First-principles data

When AlH2(N(CH3)2) adsorbed on Al/Cu-terminated θ-CuAl2(101) is calculated with rev-vdW-DF2, the shortest bond from adsorbate Al to surface Cu is 2.40 Å, the shortest bond from adsorbate Al to surface Al is 2.81 Å, the shortest bond from adsorbate N to surface Al is 1.98 Å, the shortest bond from adsorbate H to surface Al is 1.82 Å, the Al-N bond length within the adsorbate is 1.99 Å and the C-N bond length within the adsorbate is 1.48 Å.
We ran rev-vdW-DF2 on AlH(CH3) on Al/Cu-terminated η2-CuAl(001) (axis setting b < c < a) and found that its shortest bond from adsorbate Al to surface Cu is 2.62 Å, its shortest bond from adsorbate Al to surface Al is 2.67 Å, its shortest bond from adsorbate H to surface Al is 1.72 Å, its Al-C bond length within the adsorbate is 1.98 Å, its C-H bond length within the adsorbate is 1.10 Å and its Al-H bond length within the adsorbate is 1.75 Å.